{"formula": "LaSc₃Al₄", "sg": "P4/mmm", "xc": "r2SCAN", "highest zone-centre vibrational wavenumber excluding the longitudinal-optical (LO) shift [cm-1]": 286, "lowest optic-mode frequency ω_opt,min [cm-1]": 83, "La vibrational wavenumber (in phase with its own images) [cm-1]": 85}
{"formula": "SiOSe", "sg": "P2₁/c", "xc": "r2SCAN+rVV10", "highest zone-centre vibrational wavenumber excluding the longitudinal-optical (LO) shift [cm-1]": 1099, "position of the strongest Raman peak between 120 and 400 cm⁻¹ [cm-1]": 329, "scattering efficiency S of the strongest band at Raman shifts from 120 to 400 cm⁻¹ [10⁻⁹ per cm and steradian]": 256.9, "total Raman efficiency S_tot in the 120–400 cm⁻¹ window without LO lines [10⁻⁹ per cm and steradian]": 693.6, "fraction of the full spectrum's integrated Raman intensity due to the strongest line from 120 to 400 cm⁻¹ [%]": 19}
{"formula": "TeSeO₄", "sg": "P4₂/m", "case": "window: 120 400", "xc": "r2SCAN", "highest zone-centre vibrational wavenumber excluding the longitudinal-optical (LO) shift [cm-1]": 907}
{"formula": "KOCN (potassium isocyanate)", "sg": "Ima2", "xc": "r2SCAN", "highest zone-centre vibrational wavenumber excluding the longitudinal-optical (LO) shift [cm-1]": 2212, "position of the strongest Raman peak [cm-1]": 135, "differential Raman cross-section per unit volume of the most intense peak above 50 cm⁻¹ [10⁻⁹ per cm and steradian]": 51.5, "differential Raman cross-section per unit volume summed over all non-LO lines above 50 cm⁻¹ [10⁻⁹ per cm and steradian]": 328.0, "contribution of the strongest Raman mode to the total peak area above 50 cm⁻¹ (without longitudinal optical modes) [%]": 16}